DFT results

elementary step SiCl3* + * → SiCl2* + Cl* on Mo(110) / harmonic transition-state theory on rev-vdW-DF2 (remark: this method missed its lab check on barriers; the saddle is mainly another motion than the bond's breaking) / log10 of the forward rate constant in s⁻¹ at 200 °C: 12.1 / log10 of the forward rate constant in s⁻¹ at 300 °C: 12.1 / log10 of the forward rate constant in s⁻¹ at 400 °C: 12.2 / log₁₀(k_−1/s⁻¹), reverse step, per site with θ = 1 for each reacting adsorbate, T = 300 °C: 4.0
decomposition of adsorbed CC(C)O to adsorbed CCO and adsorbed atomic carbon on the Ru(10-15) surface / harmonic transition-state theory on r²SCAN+rVV10//rev-vdW-DF2 (remark: the same calculation in rev-vdW-DF2 missed its lab check on barriers) / log10 of the forward rate constant in s⁻¹ at 200 °C: 5.1 / log10 of the forward rate constant in s⁻¹ at 300 °C: 6.6 / log10 of the forward rate constant in s⁻¹ at 400 °C: 7.7 / log₁₀(k_−1/s⁻¹), reverse step, per site with θ = 1 for each reacting adsorbate, T = 300 °C: -0.4